CsPbGeO$_3$F (P-6m2); GW (G0W0 from HSE06); theoretical energy band gap: 5.10 eV
TaSn$_2$Pt$_2$S$_{10}$ (C2/m), constrained to the TaSn$_2$Pt$_2$Se$_{10}$ lattice; r2SCAN+D3(BJ); average DOS within approximately ±0.4 eV of the Fermi level: 0.261 states/eV per atom
Fe$_5$PtPdNi (Amm2); OFR2; average DOS within approximately ±0.2 eV of the Fermi level: 0.764 states/eV per atom; spin polarization near the Fermi level: -57.59 %; largest on-site spin moment: 2.770 μB
Ge2Ga2Se5 (P-3m1); DFT (LDA); mean atomic volume: 20.7 Å^3/atom
B2 IrAl, under biaxial strain of +1.5% in the (111) plane; DFT-r2SCAN; mean atomic volume: 13.7 Å^3/atom
La$_2$CoAg (P2/m); DFT-PBEsol; mean atomic volume: 23.2 Å^3/atom
WIr2Co (Amm2); MACE-MPA-0 (machine-learned potential); mean atomic volume: 13.8 Å^3/atom
Pd$_2$AuAl (P4/mmm); SOGGA; enthalpy of formation: -0.62 eV/atom
Cs$_2$MgClI$_3$ (Immm); DFT-HSE06; theoretical minimum direct band gap: 4.192 eV
Ag$_2$ZnSiSSe$_3$ (Cm), under biaxial strain of -1.2% in the (001) plane; DFT-r2SCAN; electron effective mass: 0.16 m_e
FePtPdMn (I-4m2); DFT-PBEsol; net magnetization: 0.12 μ_B/atom
CrCoPt$_6$ (P4mm), under biaxial strain of +2% in the (001) plane, other dimensions fixed; DFT-HSE06; net magnetization: 0.00 μ_B/atom
RhCo$_2$ (Fd-3m); BEEF-vdW; enthalpy of formation: 0.03 eV/atom
In$_4$N$_2$PAs (Pm); PET-MAD-S 1.6 (machine-learned potential); mean atomic volume: 20.5 Å^3/atom
Rb$_2$KAg$_3$Sb$_2$ (R-3m), under biaxial strain of +2% in the (10-10) plane; DFT-PBEsol (remark: doubtful); directional harmonic mean hole mass ⟨1/m$_h$*⟩⁻¹: 0.675 m_e
Rh$_4$NiSi$_2$ (R-3m); LDA+SOC; theoretical energy band gap: 0.00 eV